{"compound": "Ca2AuO2Cl", "space_group": "R-3m, No. 166", "system": "-1% (0001) biaxial strain", "method": "r2SCAN", "strain energy Es [meV atom⁻¹]": 1.557, "average in-plane stress (tensile positive) [GPa]": -1.335}
{"compound": "Ga4Al4Se7S", "space_group": "P3m1, No. 156", "system": "+3% (0001) biaxial strain", "method": "r2SCAN+D3(BJ)", "strain energy Es [meV atom⁻¹]": 16.12, "average in-plane stress (tensile positive) [GPa]": 3.373}
{"compound": "Zr5Ru4In", "space_group": "P4/mmm", "system": "+1.2% uniaxial strain along [100]", "method": "r2SCAN", "strain energy Es [meV atom⁻¹]": 2.054, "longitudinal stress in uniaxial tension (+) or compression (−) [GPa]": 2.929}
{"compound": "silver lanthanum tungstate (LaAgW2O8)", "space_group": "I-4, No. 82", "system": "+0.5% strain applied along the [110] axis", "method": "r2SCAN", "strain energy Es [meV atom⁻¹]": 0.057, "longitudinal stress in uniaxial tension (+) or compression (−) [GPa]": 0.446}
{"compound": "Co2AlSn2", "space_group": "P-3m1, No. 164", "system": "(10-10)-plane biaxial strain: +2%, cell clamped out of plane", "method": "PET-OMAD-S (machine-learned potential)", "strain energy Es [meV atom⁻¹]": 11.27, "average in-plane stress (tensile positive) [GPa]": 5.408}
{"compound": "ramsdellite titanium dioxide", "system": "-1.2% strain applied along the [001] axis", "method": "r2SCAN+D3(BJ)", "strain energy Es [meV atom⁻¹]": 0.434, "longitudinal stress in uniaxial tension (+) or compression (−) [GPa]": -1.022}
{"compound": "GaAl5P6", "space_group": "P31m, No. 157", "system": "+1% strain applied along the [11-20] axis", "method": "SevenNet-l3i5 (machine-learned potential)", "strain energy Es [meV atom⁻¹]": 0.735, "longitudinal stress in uniaxial tension (+) or compression (−) [GPa]": 1.133}
{"compound": "K2ZrTiO6", "space_group": "Cm, No. 8", "system": "+0.8% strain applied along the [100] axis", "method": "r2SCAN", "strain energy Es [meV atom⁻¹]": 0.278, "longitudinal stress in uniaxial tension (+) or compression (−) [GPa]": 0.828}
{"compound": "Mn5FePt2Ni8", "space_group": "P-1, No. 2", "system": "(001)-plane biaxial strain: -3%, cell clamped out of plane", "method": "r2SCAN", "remark": "doubtful", "strain energy Es [meV atom⁻¹]": 32.13, "average in-plane stress (tensile positive) [GPa]": -14.91}
{"compound": "Fe3Co4Ni5", "space_group": "Pmm2, No. 25", "system": "+1% (001) biaxial strain", "method": "EAM (force field)", "strain energy Es [meV atom⁻¹]": 0.749, "average in-plane stress (tensile positive) [GPa]": 1.079}
{"compound": "In3PAsSb", "space_group": "Pm, No. 6", "system": "+1% (001) biaxial strain", "method": "PBEsol", "strain energy Es [meV atom⁻¹]": 1.934, "average in-plane stress (tensile positive) [GPa]": 1.057}
{"compound": "HgGa4As4Se", "space_group": "R3m, No. 160", "system": "+1.2% strain applied along the [1-100] axis", "method": "r2SCAN", "strain energy Es [meV atom⁻¹]": 1.010, "longitudinal stress in uniaxial tension (+) or compression (−) [GPa]": 1.187}
{"compound": "coesite (SiO2)", "space_group": "C2/c", "system": "-0.8% uniaxial strain along [001]", "method": "non-SCC DFTB (tight binding)", "strain energy Es [meV atom⁻¹]": 0.252, "longitudinal stress in uniaxial tension (+) or compression (−) [GPa]": -0.838}
{"compound": "MgZn2O3", "space_group": "P3m1", "system": "-1.2% uniaxial strain along [11-20]", "method": "r2SCAN", "strain energy Es [meV atom⁻¹]": 0.680, "longitudinal stress in uniaxial tension (+) or compression (−) [GPa]": -1.538}
{"compound": "SiSn", "space_group": "P63mc, No. 186", "system": "+1% (0001) biaxial strain", "method": "PBEsol", "strain energy Es [meV atom⁻¹]": 2.177, "average in-plane stress (tensile positive) [GPa]": 1.375}
{"compound": "Cd2Zn3Se5", "space_group": "I-4m2, No. 119", "system": "+2.4% (001) biaxial strain", "method": "SevenNet-0 (machine-learned potential)", "strain energy Es [meV atom⁻¹]": 4.571, "average in-plane stress (tensile positive) [GPa]": 1.180}
{"compound": "C4Cl4S3", "space_group": "P-1, No. 2", "system": "-1.5% (001) biaxial strain", "method": "r2SCAN+D3(BJ)", "strain energy Es [meV atom⁻¹]": 0.771, "average in-plane stress (tensile positive) [GPa]": -0.409}
{"compound": "Mo5Ni4", "space_group": "I4/mmm, No. 139", "system": "+1% strain applied along the [110] axis", "method": "PET-OMat-S (machine-learned potential)", "strain energy Es [meV atom⁻¹]": 0.515, "longitudinal stress in uniaxial tension (+) or compression (−) [GPa]": 1.248}
{"compound": "CaInAlSe4", "space_group": "I-4, No. 82", "system": "-2% (100) biaxial strain", "method": "SevenNet-l3i5+D3(BJ) (machine-learned potential)", "strain energy Es [meV atom⁻¹]": 3.478, "average in-plane stress (tensile positive) [GPa]": -1.028}
{"compound": "Sc2In3AlN6", "space_group": "P3m1, No. 156", "system": "(0001)-plane biaxial strain: +3.6%, cell clamped out of plane", "method": "PET-MAD-S 1.6 (machine-learned potential)", "strain energy Es [meV atom⁻¹]": 43.61, "average in-plane stress (tensile positive) [GPa]": 15.67}
{"compound": "Hf2ZrCo", "space_group": "Cmc21, No. 36", "system": "-2.4% strain applied along the [100] axis", "method": "PET-MAD-S 1.6 (machine-learned potential)", "strain energy Es [meV atom⁻¹]": 4.871, "longitudinal stress in uniaxial tension (+) or compression (−) [GPa]": -3.398}
{"compound": "Cd3MgS2Se2", "space_group": "Cmmm, No. 65", "system": "-0.5% strain applied along the [010] axis", "method": "r2SCAN", "strain energy Es [meV atom⁻¹]": 0.212, "longitudinal stress in uniaxial tension (+) or compression (−) [GPa]": -0.532}
{"compound": "molybdenum phosphide (MoP)", "space_group": "P63/mmc, No. 194", "system": "+1% (0001) biaxial strain", "method": "PET-OMat-S (machine-learned potential)", "strain energy Es [meV atom⁻¹]": 2.177, "average in-plane stress (tensile positive) [GPa]": 2.386}
{"compound": "RhNi7", "space_group": "Fm-3m, No. 225", "system": "-2.4% (001) biaxial strain", "method": "LDA", "strain energy Es [meV atom⁻¹]": 12.85, "average in-plane stress (tensile positive) [GPa]": -8.483}
{"compound": "InAl5P6", "space_group": "C222, No. 21", "system": "-0.75% (001) biaxial strain", "method": "PET-MAD-S 1.6+D3(BJ) (machine-learned potential)", "strain energy Es [meV atom⁻¹]": 0.816, "average in-plane stress (tensile positive) [GPa]": -0.871}
{"compound": "molybdenum sesquisulfide (Mo2S3)", "space_group": "P21/m, No. 11", "system": "+1.5% (001) biaxial strain", "method": "PBEsol", "strain energy Es [meV atom⁻¹]": 4.067, "average in-plane stress (tensile positive) [GPa]": 2.906}
{"compound": "VNbO4", "space_group": "P21/m, No. 11", "system": "under +4.5% shear between [001] and [100]", "method": "PET-OMat-S (machine-learned potential)", "strain energy Es [meV atom⁻¹]": 1.940, "shear stress [GPa]": 0.761}
{"compound": "ZnHg4Se2Te3", "space_group": "I-4m2", "system": "+1% biaxial strain in the (001) plane, other dimensions held", "method": "Stillinger-Weber (force field)", "strain energy Es [meV atom⁻¹]": 1.955, "average in-plane stress (tensile positive) [GPa]": 1.017}
{"compound": "La4Ni6Au2SiGe7", "space_group": "I-42m, No. 121", "system": "+2% (001) biaxial strain", "method": "r2SCAN+rVV10", "remark": "doubtful", "strain energy Es [meV atom⁻¹]": 6.858}
{"compound": "BaCa2GaO4F", "space_group": "I4/mcm, No. 140", "system": "-3% (001) biaxial strain", "method": "r2SCAN", "strain energy Es [meV atom⁻¹]": 18.86, "average in-plane stress (tensile positive) [GPa]": -7.375}
{"compound": "LaHfSbO6", "space_group": "P312", "system": "+1% biaxial strain in the (11-20) plane", "method": "SevenNet-0 (machine-learned potential)", "strain energy Es [meV atom⁻¹]": 1.603, "average in-plane stress (tensile positive) [GPa]": 1.739}
{"compound": "strontium copper oxychloride (Sr2CuO2Cl2)", "space_group": "I4/mmm, No. 139", "system": "+2% strain applied along the [110] axis", "method": "PET-OMat-S (machine-learned potential)", "strain energy Es [meV atom⁻¹]": 2.889, "longitudinal stress in uniaxial tension (+) or compression (−) [GPa]": 2.505}